Calculated properties

GeSiO$_4$ in P2 (-0.5% [001] uniaxial strain) was studied in r2SCAN, where its energy relative to the unstrained cell equals 0.066 meV/atom and its uniaxial stress, positive in tension equals -0.311 GPa.
AlB2-type NbB2 in P6/mmm was studied in LDA, where its volume equals 9.0 Å³ per atom.
Within LAK, RuCo$_3$Si$_8$ in R$\bar{3}$m (at 4 GPa) is found to have a density of states within about 0.4 eV of the Fermi level of 0.311 states/eV per atom.
Fe$_2$Pt$_3$Ni$_3$ in Pmmm was studied in PBE, where its net magnetic moment equals 1.18 μB per atom.
aluminum tantalate (AlTaO$_4$) in C2/m ((001) biaxial strain, ε$_∥$ = -3.6%, ε$_⊥$ = 0) was studied in PBEsol, where its mean distance to the nearest neighbour equals 1.818 Å, its shortest distance from O to its first shell of neighbours equals 1.774 Å and its longest distance from O to its first shell of neighbours equals 2.140 Å.
Sc$_2$O$_2$Te in I4/mmm was studied in SevenNet-l3i5 (machine-learned potential), where its elastic constant C11 equals 163.8 GPa, its elastic constant C12 equals 63.29 GPa, its elastic constant C13 equals 28.88 GPa, its elastic constant C33 equals 83.58 GPa and its elastic constant C44 equals -4.92 GPa.
Within r2SCAN+rVV10, InGaSeTe in P$\bar{3}$m1 (+2% (0001) biaxial strain) is found to have a lowest optical phonon at the zone centre (negative if imaginary) of 22.91 cm⁻¹.
Within LDA, Ge$_4$S$_5$Se$_3$ in P3m1 (+1.2% shear, axes [1$\bar{1}$00] and [0001]) is found to have a density of states within about 0.4 eV of the Fermi level of 0.204 states/eV per atom.